DFT results

Si–N bond cleavage in SiH3-NHSiH3 (a cluster model of H-rich nitride or polysilazane) by OH⁻ in aqueous solution, 3 extra explicit H2O, [etchant] = 1 M, associative pathway by r2SCAN-D4/SMD//B3LYP-D4 (remark: this method missed its lab check) => ΔG(separated reactants → reactant complex) at 25 °C 28.9 kJ/mol, activation free energy from the separated reactants to the first transition state (Si–O bond formation) at 25 °C 38.5 kJ/mol, G_rel of the intermediate (adduct, 25 °C, separated reactants as reference) 16.5 kJ/mol, Gibbs energy of the Si–N cleavage/H-transfer transition state TS2 at 25 °C relative to the reactants at infinite separation 32.7 kJ/mol, free energy of the product complex with respect to the isolated reactants at 25 °C -35.1 kJ/mol
amorphous InGaZnO4 of low density (4.75 g/cm³), O atom (bonded to 1 In and 3 Zn at 1.83 to 2.43 Å), defect-free, quenched sample 6 by HSE06 on r2SCAN geometries (remark: such values missed their lab check; a learned potential made the glass) => nuclear quadrupole coupling constant C_Q of ¹⁷O -3.58 MHz